DFT results

According to r2SCAN-D4//ωB97X-D3(BJ), gaseous YH2(OH) (name: dihydrido(hydroxo)yttrium) (remark: not checked against measurements) has a vertical ionization energy of 8.57 eV, an AIE (cation rearranges) of 6.89 eV, a vertical electron affinity of 0.57 eV, an adiabatic electron affinity of 0.78 eV and a vertical detachment energy of the anion of 0.86 eV.
According to CCSD(T)//ωB97X-D3(BJ), gaseous CrO2Br (name: bromodioxochromium) (remark: not checked against measurements; spin-contaminated) has a vertical ionization energy of 10.98 eV, a vertical electron affinity of 3.05 eV and an adiabatic electron affinity of 3.53 eV.
At the ωB97M-V//ωB97X-D3(BJ) level, gaseous Si(OMe)2(OtBu) (name: (tert-butoxo)dimethoxosilicon) (remark: not checked against measurements) shows a vertical ionization energy of 7.25 eV, an adiabatic ionisation potential (AIP) of 5.68 eV, a vertical electron affinity of 0.49 eV, an adiabatic electron affinity of 1.51 eV and a vertical detachment energy of the anion of 2.30 eV.
At the r2SCAN-D4//ωB97X-D3(BJ) level, gaseous CH2C≡CH (name: propargyl radical) (remark: not checked against measurements) shows a vertical ionization energy of 8.84 eV, a vertical electron affinity of 0.49 eV and a vertical detachment energy of the anion of 1.31 eV.
At the PBE0-D3(BJ)//ωB97X-D3(BJ) level, gaseous In(SH)2 (name: bis(sulfanyl)indium) (remark: not checked against measurements) shows a vertical ionization energy of 8.05 eV, an adiabatic ionisation potential (AIP) of 7.18 eV, a vertical electron affinity of 2.00 eV, an adiabatic electron affinity of 2.53 eV and a vertical detachment energy of the anion of 2.86 eV.
According to r2SCAN-D4//ωB97X-D3(BJ), gaseous TaMeCl2 (name: dichloro(methyl)tantalum) (remark: not checked against measurements; a ground state's spin is unsure) has a vertical ionization energy of 7.40 eV, an adiabatic ionisation potential (AIP) of 7.02 eV, a vertical electron affinity of 0.89 eV, an adiabatic electron affinity of 0.99 eV and a vertical detachment energy of the anion of 1.18 eV.
According to B2GP-PLYP-D3(BJ)//ωB97X-D3(BJ), gaseous SiH3Ph (name: phenylsilane) (remark: not checked against measurements) has a vertical ionization energy of 9.28 eV and an adiabatic ionisation potential (AIP) of 9.03 eV.
According to r2SCAN-D4//ωB97X-D3(BJ), gaseous Si(NCO)2 (name: bis(isocyanato)silicon) (remark: not checked against measurements) has a vertical ionization energy of 9.28 eV, an adiabatic ionisation potential (AIP) of 8.85 eV, a vertical electron affinity of 1.12 eV, an adiabatic electron affinity of 1.37 eV and a vertical detachment energy of the anion of 1.62 eV.
According to B2GP-PLYP-D3(BJ)//ωB97X-D3(BJ), gaseous Hnacnac (name: N,N'-dimethyl-2,4-pentanediimine (enamine)) has a vertical ionization energy of 7.13 eV and an adiabatic ionisation potential (AIP) of 6.95 eV.
At the B2GP-PLYP-D3(BJ)//ωB97X-D3(BJ) level, gaseous Mo(tBu)Cl5 (name: (tert-butyl)pentachloromolybdenum) (remark: not checked against measurements; the neutral has a lower form) shows a vertical ionization energy of 9.11 eV and an AIE (cation rearranges) of 6.51 eV.
According to PBE0-D3(BJ)//ωB97X-D3(BJ), gaseous ZnHBr (name: bromohydridozinc) (remark: not checked against measurements) has a vertical ionization energy of 10.67 eV, an adiabatic ionisation potential (AIP) of 10.49 eV, an adiabatic electron affinity of 0.42 eV and a vertical detachment energy of the anion of 1.46 eV.
According to ωB97M-V//ωB97X-D3(BJ), gaseous InCl2(OCH2CF3) (name: dichloro(2,2,2-trifluoroethoxo)indium) (remark: not checked against measurements) has a vertical ionization energy of 10.86 eV, an adiabatic ionisation potential (AIP) of 9.87 eV, a vertical electron affinity of 0.70 eV, an adiabatic electron affinity of 2.36 eV and a vertical detachment energy of the anion of 3.56 eV.
According to PBE0-D3(BJ)//ωB97X-D3(BJ), gaseous SnCl4(NCMe) (name: (acetonitrile)tetrachlorotin) (remark: not checked against measurements) has a vertical ionization energy of 10.50 eV, an adiabatic ionisation potential (AIP) of 9.57 eV, a vertical electron affinity of 0.86 eV, an adiabatic electron affinity (anion is a weakly bound complex of fragments) of 2.69 eV and a vertical detachment energy of the anion (weakly bound fragments) of 4.13 eV.
At the CCSD(T)//ωB97X-D3(BJ) level, gaseous SeF3 (name: selenium trifluoride) (remark: not checked against measurements) shows a vertical ionization energy of 11.13 eV, an adiabatic ionisation potential (AIP) of 8.65 eV, a vertical electron affinity of 2.67 eV and a vertical detachment energy of the anion of 3.57 eV.
At the r2SCAN-D4//ωB97X-D3(BJ) level, gaseous MoCp(OH) (name: (cyclopentadienyl)(hydroxo)molybdenum) (remark: not checked against measurements) shows a vertical ionization energy of 6.21 eV, an adiabatic ionisation potential (AIP) of 6.05 eV, a vertical electron affinity of 0.21 eV, an adiabatic electron affinity of 0.26 eV and a vertical detachment energy of the anion of 0.25 eV.
According to CCSD(T)//ωB97X-D3(BJ), gaseous TiH2F2 (name: difluorodihydridotitanium) (remark: not checked against measurements) has a vertical ionization energy of 11.96 eV, an AIE (cation rearranges) of 8.18 eV, a vertical electron affinity of 1.30 eV, an adiabatic electron affinity of 1.74 eV and a vertical detachment energy of the anion of 2.06 eV.